{"formula": "Au₅Ta", "sg": "#12", "xc": "MS1", "formation energy per atom [eV atom⁻¹]": -0.04}
{"formula": "ScW", "sg": "P4/nmm", "case": "on the lattice of TiW", "xc": "r2SCAN meta-GGA", "lowest optical-branch frequency at the BZ center (negative for an imaginary mode) [1/cm]": 138.9, "ab-plane electron-phonon resistivity at 300 K [uOhm cm]": 11.79, "ρph(300 K) along c [uOhm cm]": 25.02, "electron-phonon coupling constant λ": 0.323, "electronic mean free path ℓ at 300 K [nm]": 7.918}
{"formula": "AuInSb₂", "sg": "#115", "case": "lattice fixed to that of InGaSb₂", "xc": "WC", "theoretical energy gap [eV]": 0.00}
{"formula": "SnGaTi₄", "sg": "#187", "xc": "GGA-PBEsol", "average volume per atom [Å³/atom]": 16.7}
{"formula": "InCu₄Mn", "sg": "#216", "xc": "GGA-PBEsol", "average volume per atom [Å³/atom]": 13.4}
{"formula": "2H-tungsten(IV) selenide", "case": "under uniaxial strain of -0.5% in the [112̄0] direction", "xc": "rev-vdW-DF2", "energy difference ΔE with respect to the unstrained lattice [meV per atom]": 0.399, "applied uniaxial stress (σ > 0 for tension) [GPa]": -0.935}
{"formula": "Al₂GaN₃", "sg": "#139", "case": "(001) in-plane biaxial strain of +1.6%", "xc": "r2SCAN meta-GGA", "energy difference ΔE with respect to the unstrained lattice [meV per atom]": 5.738, "average in-plane stress (tensile positive) [GPa]": 6.618}
{"formula": "Rb2TeBr6", "sg": "I4/m", "xc": "r2SCAN+D3(BJ)-ATM", "remark": "doubtful: it includes the strain energy of another functional's geometry", "formation energy per atom [eV atom⁻¹]": -1.38}
{"formula": "Zr3ZnC", "sg": "Pm-3m", "xc": "PET-MAD-S 1.6 (machine-learned potential)", "lowest optical-branch frequency at the BZ center (negative for an imaginary mode) [1/cm]": 134.0}
{"formula": "ordered WNbGe₀.₅Si₃.₅", "sg": "#99", "xc": "DFT-LDA", "average volume per atom [Å³/atom]": 14.0}
{"formula": "PbThRb₂SeS₃", "sg": "#6", "xc": "r2SCAN meta-GGA", "remark": "doubtful", "mh* (harmonic average over directions) [m0]": 0.652}
{"formula": "Rh₁₀ScZr", "sg": "#12", "xc": "GGA-PBEsol", "N(E) within ~0.4 eV of EF [states/eV per atom]": 1.124}
{"formula": "Ba₂NI", "sg": "#166", "xc": "GGA-PBEsol", "remark": "doubtful", "ε(0)": 46.7}
{"formula": "Ti₄N₃", "sg": "#65", "xc": "PET-OMAD-S (machine-learned potential)", "lowest optical-branch frequency at the BZ center (negative for an imaginary mode) [1/cm]": 226.3}
{"formula": "ordered Mg₀.₇₅Zn₀.₂₅Te", "sg": "#166", "xc": "HISS+SOC", "theoretical energy gap [eV]": 0.32}
{"formula": "Zr₂Hf", "sg": "#191", "case": "(0001) in-plane biaxial strain of -0.5%", "xc": "HSE03", "remark": "without LO-TO splitting", "maximum zone-center phonon frequency (no LO-TO splitting) [1/cm]": 156}
{"formula": "GaIn₂As₂Sb", "sg": "#8", "xc": "r2SCAN meta-GGA", "remark": "without LO-TO splitting", "maximum zone-center phonon frequency (no LO-TO splitting) [1/cm]": 245}
{"formula": "Cu₂GeSTeSe", "sg": "#4", "case": "lattice fixed to that of Cu₂SnSTeSe", "xc": "GGA-PBEsol", "remark": "without LO-TO splitting", "maximum zone-center phonon frequency (no LO-TO splitting) [1/cm]": 271}
{"formula": "TiMo3CN", "sg": "Imm2", "xc": "r2SCAN meta-GGA", "lattice parameter along the a axis [Å]": 4.248, "lattice parameter b [Å]": 4.276, "unit cell dimension c [Å]": 7.992, "density [g/cm³]": 8.275, "mean nearest-neighbor separation [Å]": 2.086}
{"formula": "ordered MgBe₂S₁.₅Se₁.₅", "sg": "#156", "xc": "PET-MAD-S 1.6 (machine-learned potential)", "elastic tensor component C44 [GPa]": 26.98, "νH": 0.275, "aggregate compressional wave velocity VP [km s⁻¹]": 6.142, "transverse sound velocity vt of the polycrystalline aggregate [km s⁻¹]": 3.420, "Debye temperature from elastic constants [K]": 428.5}
{"formula": "CuAuZr₄", "sg": "#97", "xc": "r2SCAN meta-GGA", "density [g/cm³]": 8.592, "mean nearest-neighbor separation [Å]": 2.792, "lattice parameter along the a axis [Å]": 6.810, "unit cell dimension c [Å]": 5.213, "⟨d⟩ from the Au site to its 10 NNs [Å]": 2.829}
{"formula": "GaPtTiSc", "sg": "#99", "xc": "PBEsol+DMFT", "maximum PM-phase persistent d-shell moment [μB]": 0.241, "largest unscreened (instantaneous) d-shell local moment [μB]": 1.643, "m*/m_band": 1.137}
{"formula": "Cu3Sb", "sg": "I4/mmm", "xc": "MS-PBEl", "formation energy per atom [eV atom⁻¹]": 0.07, "measured": "Cu3Sb (phase not stated): formation enthalpy -2.5 kcal/mol (298 K)"}
{"formula": "NaKTeBr₂Cl₄", "sg": "#5", "xc": "r2SCAN+D3(BJ)-ATM", "me* [m0]": 1.05}
{"formula": "Ag₃LiI₄", "sg": "#121", "case": "(001) in-plane biaxial strain of +2%", "xc": "PET-OMAD-S (machine-learned potential)", "average volume per atom [Å³/atom]": 33.5}
{"formula": "CSi₃", "sg": "#160", "xc": "PET-OMAD-S (machine-learned potential)", "lowest optical-branch frequency at the BZ center (negative for an imaginary mode) [1/cm]": -46.96}
{"formula": "ZnSb₂Se", "sg": "#160", "xc": "HISS+SOC", "theoretical energy gap [eV]": 0.52}
{"formula": "Nb2Pd", "sg": "I4/mcm", "xc": "GGA-PBEsol", "lowest optical-branch frequency at the BZ center (negative for an imaginary mode) [1/cm]": 83.07}
{"formula": "HfMgN₂", "sg": "#166", "case": "at a pressure of 5 GPa", "xc": "SevenNet-l3i5 (machine-learned potential)", "average volume per atom [Å³/atom]": 11.1}
{"formula": "BiAuCaSr", "sg": "#216", "xc": "N12", "incompressibility [GPa]": 40}
{"formula": "NbY₂KO₆", "sg": "#12", "xc": "GGA-PBEsol", "remark": "doubtful", "me* [m0]": 3.33}
{"formula": "Zn₆Ru₂CdCa₃", "sg": "#160", "xc": "GGA-PBEsol", "average volume per atom [Å³/atom]": 17.5}